Calculated properties

r²SCAN ΔSCF predicts that P on Si's site next to Zr on Si's site in α-quartz SiO2 (P3221) (charge +1, atom: P with 4 O at 1.51 to 1.54 Å, part of the defect) (remark: such values missed their lab check, which had only other elements) has a P 2p BE shift referenced to the phosphorus-on-silicon defect with charge +1 of -0.47 eV, an initial-state contribution to the P 2p core-level shift relative to substitutional P on the Si site in charge state +1 of -0.42 eV and a final-state component of the P 2p CLS (vs. P_Si with q = +1) of -0.05 eV.
HSE06 ΔSCF on r²SCAN geometries predicts that the fluorine–phosphorus complex (Fᵢ–P_Ge) in zinc-blende Si₀.₅Ge₀.₅ (F-43m) (an ordered alloy, charge 0, atom: P with 4 Si at 2.33 to 2.68 Å, part of the defect) (remark: such values missed their lab check, which had only other elements; one k-point can split like atoms by about 0.3 eV) has a P 2p BE shift referenced to the phosphorus-on-germanium defect with charge +1 of -0.85 eV.
PBEsol ΔSCF on r²SCAN geometries predicts that the oxygen–phosphorus complex (Oᵢ–P_Ge) in Ge-I (at the measured lattice, charge +1, atom: P with 1 O at 1.57 Å and 3 Ge at 2.38 to 2.39 Å, part of the defect) (remark: such values missed their lab check, which had only other elements; one k-point can split like atoms by about 0.3 eV; less sure, as charge may have moved towards the hole) has a P 2p BE shift referenced to the phosphorus-on-germanium defect with charge +1 of 0.92 eV.
HSE06 ΔSCF on r²SCAN geometries gives germanium replacing phosphorus in zinc-blende InP (F-43m) (charge -1, atom: P with 4 In at 2.54 to 2.58 Å, 4.2 Å from the defect) (remark: such values missed their lab check, which had only other elements; one k-point can split like atoms by about 0.3 eV) a P 2p core-level shift relative to the perfect crystal of -0.30 eV.
HSE06 ΔSCF on r²SCAN geometries predicts that the phosphorus–phosphorus complex (P_Si–P_C) in 4H-SiC (P6₃mc) (4H polytype, charge 0, on the C site with 4 Si at 1.88 to 1.90 Å and the Si site with 4 C at 1.88 to 1.89 Å, atom: P with 3 Si at 2.14 to 2.15 Å and 1 P at 2.40 Å, part of the defect) (remark: such values missed their lab check, which had only other elements) has a P 2p BE shift referenced to the phosphorus-on-silicon defect with charge +1 of -4.18 eV.